Compound & Symmetry & System & Method & E_vac − E_VBM [eV] \\
\hline
rhombohedral Cd2STe & R3m & (11-20) slab, d_slab = 6.7 Å & LDA & 5.63 \\
In4GaAs5 & Imm2 & (100) surface, 8.6 Å film & PBEsol+D3 & 4.88 \\
Sn2GeSe6 & C2/m & sheet, 1 layer & r2SCAN+D3(BJ) & 6.14 \\
Al4PAs3 & Cm & (010) surface, 8.0 Å film & HSE06@PBE & 5.87 \\